CuSc2 in Pnma, orthorhombic by r2SCAN → per-atom electron population of the occupied Sc(3d) states 1.9, Sc 3d-band center vs. EF (occupied states) -1.28 eV, per-atom electron population of the occupied Cu(3d) states 9.6, Cu 3d-band center vs. EF (occupied states) -3.43 eV
NbTiLaO6 in C2, monoclinic by r2SCAN → per-atom electron population of the occupied Nb(4d) states 2.5, barycentre of the filled part of the Nb 4d band referenced to the valence band edge Ev -3.43 eV, per-atom electron population of the occupied O(2p) states 4.8, barycentre of the filled part of the O 2p band referenced to the valence band edge Ev -1.89 eV